DFT results

ωB97X-D3(BJ) gives the vapor-phase conversion of Mo(CH2CHCHCH2)2 into MoH2(CH2CHCHCH2)2 via H2 oxidative addition a distance between the formerly bonded H atoms in the product of 1.47 angstrom, a MBO of the cleaved H–H bond in the product of 0.07, a Mo-H distance in the product (new bond) of 1.67 angstrom, a Mayer bond order of the new Mo-H bond in the product of 0.83 and a q_Hirshfeld(Mo) in the product of 0.47 e.